- CoNi2Te2 (Ibam), (110) surface, 10.3 Å film: HISS (remark: doubtful: it includes the strain energy of another functional's geometry) specific surface energy 0.9 J m⁻²
- Ag5Cu4 (P31m), (10-10) face, film thickness 12.4 Å: r2SCAN+D3(BJ) specific surface energy 1.6 J m⁻²
- PtAu2 (P-3m1), (11-20) surface, 5.7 Å film: GAM (remark: doubtful: it includes the strain energy of another functional's geometry) specific surface energy 1.1 J m⁻²
- CoGeMg (P4/nmm), (100) face, film thickness 13.4 Å: HSE06 (remark: doubtful: it includes the strain energy of another functional's geometry) specific surface energy 1.6 J m⁻²